Q: What does r2SCAN+rVV10 give for glassy Si$_{0.51}$P$_{0.26}$Y$_{0.23}$O$_{2.015}$ (remark: a learned potential made the glass; this method failed its lab check; its conductivities tend to be low)?
A: The Allen-Feldman thermal conductivity (600 K) is 0.822 W/(m K).

Task: estimate the r2SCAN with HSE06's shift result for glassy As$_{32}$Ge$_{31}$Te$_{37}$ (remark: a learned potential made the glass; this method failed a lab check: Tauc gap, between like materials).
Answer: calculated Tauc gap 0.545 eV

Task: estimate the r2SCAN+rVV10 result for glassy Ge$_{32}$S$_{28}$Se$_{30}$Te$_{10}$ (remark: a learned potential made the glass).
Answer: density 3.816 g/cm³, Young's modulus 17.472 GPa, mean coordination 2.627, mean bond length 2.355 Å and formation energy -0.198 eV/atom

Q: What does r2SCAN+rVV10 give for glassy Sb$_{12}$Se$_{39}$Si$_{22}$Te$_{27}$ (remark: a learned potential made the glass)?
A: The electronic dielectric constant is 7.49 and the static dielectric constant is 11.6.

Task: estimate the r2SCAN+D3 result for glassy As$_{19}$Sb$_{12}$Se$_{41.4}$Si$_9$Te$_{18.6}$ (remark: a learned potential made the glass).
Answer: formation energy -0.116 eV/atom

Task: estimate the r2SCAN meta-GGA result for melt-quenched amorphous B$_{13}$Si$_8$Zr$_{79}$ (remark: a learned potential made the glass; not converged).
Answer: thermopower at 300 K 1.3 μV/K

Task: estimate the r2SCAN with HSE06's shift result for glassy Si$_{0.85}$Sr$_{0.15}$O$_{1.85}$ (remark: a learned potential made the glass).
Answer: calculated Tauc gap 6.894 eV and refractive index at 633 nm 1.528

Task: estimate the r2SCAN+rVV10 result for glassy As$_{37}$Se$_{23}$Te$_{40}$ (remark: a learned potential made the glass; this method failed its lab check; its conductivities tend to be low).
Answer: Allen-Feldman thermal conductivity (100 K) 0.124 W/(m K), Allen-Feldman thermal conductivity (150 K) 0.129 W/(m K), Allen-Feldman thermal conductivity (200 K) 0.131 W/(m K), Allen-Feldman thermal conductivity (250 K) 0.131 W/(m K), Allen-Feldman thermal conductivity (400 K) 0.133 W/(m K) and Allen-Feldman thermal conductivity (500 K) 0.133 W/(m K)

Q: What does r2SCAN+rVV10 give for glassy Hf$_{0.73}$Ti$_{0.27}$O$_2$ (remark: a learned potential made the glass)?
A: The Cahill-Pohl minimum thermal conductivity at 300 K is 0.98 W/(m K), the Cahill-Pohl minimum thermal conductivity at high temperature is 1.1 W/(m K), the longitudinal speed of sound is 5.10 km/s and the transverse speed of sound is 2.61 km/s.

Task: estimate the HSE06 hybrid DFT result for Cr$_{La}$ in glassy O$_{0.6}$La$_{0.4}$ (mean over sites) (remark: this method missed its lab check; a learned potential made the glass).
Answer: vertical level above valence band (charge +1 to 0) 4.20 eV, vertical level below conduction band (charge +1 to 0) 0.56 eV, vertical level above valence band (charge 0 to +1) 0.52 eV, vertical level below conduction band (charge 0 to +1) 4.24 eV, vertical level above valence band (charge 0 to -1) 4.53 eV and vertical level below conduction band (charge 0 to -1) 0.21 eV

Q: What does r2SCAN+rVV10 give for glassy Si–C–N–H (51 at.% Si, 21 at.% C, 15 at.% N and 13 at.% H, density 2.253 g/cm³) (remark: a learned potential made the glass; this method failed its lab check; its conductivities tend to be low)?
A: The Allen-Feldman thermal conductivity (100 K) is 0.345 W/(m K), the Allen-Feldman thermal conductivity (150 K) is 0.514 W/(m K), the Allen-Feldman thermal conductivity (200 K) is 0.632 W/(m K), the Allen-Feldman thermal conductivity (250 K) is 0.712 W/(m K), the Allen-Feldman thermal conductivity (400 K) is 0.842 W/(m K) and the Allen-Feldman thermal conductivity (500 K) is 0.882 W/(m K).

Task: estimate the r2SCAN+rVV10 result for glassy H-Si-N (30 at.% Si and 20 at.% N, balance H, density 1.970 g/cm³) (remark: a learned potential made the glass).
Answer: harmonic heat capacity (100 K) 0.295 J/(g K), harmonic heat capacity (150 K) 0.472 J/(g K), harmonic heat capacity (200 K) 0.642 J/(g K), harmonic heat capacity (250 K) 0.805 J/(g K), harmonic heat capacity (300 K) 0.953 J/(g K) and harmonic heat capacity (400 K) 1.19 J/(g K)